DFT results

GGA-PBEsol predicts that an InC(0001) slab (P6_3/mmc, no. 194) (film thickness 5.0 Å) has a surface energy of 0.55 J/m².
PBE+D3(BJ) gives a β-GaAlO3(100) slab (film thickness 11.8 Å) (remark: doubtful: it includes the strain energy of another functional's geometry) a surface energy of 0.95 J/m².